Simulation summary

| crystal | space group | functional | result |
|---|---|---|---|
| S8 Ta1 Zr3 | R-3m | r2SCAN+rVV10 | modulus of rigidity 22 GPa; E 57 GPa |
| Al2 Cr1 | I4/mmm | r²SCAN | maximum local moment m_max 2.25 μB; net magnetization 0.00 T; unsigned degree of spin polarisation at EF 0.00 %; energy gain of the FM state over the most stable alternative spin configuration -60 meV per magnetic atom |
| WRh3As5 | P21/c | r2SCAN+rVV10 | cell volume per atom 16 Å³/atom |
| PdTiS2 | P-3m1 | r2SCAN+rVV10 | formation energy -1.1 eV per atom |
| Ag1 K5 O2 S1 | P4/mmm | HSE06 | calculated smallest direct gap 3.00 eV |
| BeSn2N2 | Pm | r2SCAN+rVV10 | formation energy -0.4 eV per atom |
| Bi2MnHfS6 | Pmn21 | r2SCAN+rVV10 | calculated smallest direct gap 1.01 eV |
| Na1 O2 Ta1 | P6_3/mmc | r²SCAN | formation energy -2.4 eV per atom |